## aqueous cleavage of the Si-N bond of Si(NH2)3-NH2 (a cluster model of silicon nitride) by acetic acid, 3 additional explicit water molecules, 1 M etchant, associative mechanism
LC-ωPBE-D3(BJ)/SMD//B3LYP-D4 results
remark: this method missed its lab check
Gibbs free energy of the reactant complex relative to the separated reactants at 25 °C: 0.3 kJ/mol
ΔG‡(TS1) vs. separated reactants (Si–O formation, 25 °C): 20.4 kJ/mol
ΔG_IM relative to the sum of the isolated reactants (adduct intermediate, T = 25 °C): -15.9 kJ/mol
Gibbs energy of the Si–N cleavage transition state (TS2) at 25 °C measured from the reactants at infinite separation: 6.9 kJ/mol
G_rel of the product complex (25 °C, reference: infinitely separated reactants): -62.6 kJ/mol

## one Sb solute atom at a substitutional site 4.0 Å under the FM Co(0001) surface
RPBE on rescaled rev-vdW-DF2 geometries results
remark: the same calculation in rev-vdW-DF2 missed its lab check on pure metals
formation energy of substitutional Sb on the Co site relative to SbH3(g) − 3/2 H2(g) and ferromagnetic Co(s): -0.23 eV

## (La_Hf, V_O) defect pair at the 180° domain wall parallel to (010) in the polar orthorhombic Pca2₁ phase of Hf0.5Zr0.5O2, Pbca-type DW (tetragonal-mode reversal, no polar-layer shift), alternating (001) cation planes, charge state +1, complex at (0, 0, 0) and (-0.25, -0.25, 0.25) of the nonpolar parent, 3-coordinate O site, 53 Å² of DW per complex, DW migration with O crossing the cation plane
r2SCAN+rVV10 results
remark: not checked against measurements
domain-wall motion barrier without the defect, for the same wall area: 0.743 eV

## gaseous FeCl2, name: iron dichloride
ωB97M-V without VV10//ωB97X-D3(BJ) results
remark: not checked against measurements
static isotropic electronic polarizability α_iso: 8.04 Å^3